r2SCAN+rVV10 gives NaCl-type AlN with Ga substituting 50% of the cations (cell and ions relaxed to zero stress, single Al₂₄Ga₂₄N₄₈ SQS cell) a mean Bader net atomic charge on aluminum of 2.54 e, a mean Bader net atomic charge on gallium of 1.78 e and a mean Bader net atomic charge on nitrogen of -2.16 e.

r2SCAN+rVV10 predicts that Mg-Hf co-doped wurtzite GaN with 12.5% Mg and 12.5% Hf on the cation sites (cell and ions relaxed to zero stress, single Ga₃₆Mg₆Hf₆N₄₈ SQS cell) has a density of 6.382 g/cc, an effective polar phonon frequency perpendicular to c of 536 cm^-1 and an effective polar optical phonon frequency parallel to the c axis of 476 cm^-1.